Cs₄Zr₅O₁₂ [R-3m, No. 166], (0001)-oriented surface / r2SCAN+rVV10 / surface energy γ: 0.25 J/m^2
chalcopyrite CuBS₂, (110)-oriented surface / r2SCAN / surface energy γ: 0.36 J/m^2